Computed values

Q: What does GGA-PBE give for MoNiAs (molybdenum nickel arsenide) (P$\bar{6}$2m)?
A: The mean atomic volume is 14 Å3/atom.

Q: What does r²SCAN give for Na4Pb5Mn2Te9 (I4/mmm)?
A: The mean atomic volume is 32 Å3/atom.

Task: estimate the r²SCAN result for Li$_{3}$CuCr$_{8}$Se$_{16}$ (lithium copper chromium selenide) (P$\bar{4}$m2).
Answer: calculated band gap 0.0 eV

Q: What does PBEsol, harmonic give for NaLi$_{5}$F$_{6}$ (sodium lithium fluoride) (P$\bar{3}$m1)?
A: The lowest Γ-point optical phonon frequency (PBEsol, negative if imaginary) is 86 1/cm, the highest Γ-point phonon frequency without LO-TO splitting (PBEsol) is 607 1/cm, the lowest phonon frequency at cell-doubling q-points (PBEsol, negative if imaginary) is 44 1/cm, the largest imaginary phonon frequency from PBEsol (shown as negative, 0 if none) is 0 1/cm, the ω$_{max}$ (PBEsol phonons) is 612 1/cm and the mean vibrational frequency calculated with the PBEsol functional is 296 1/cm.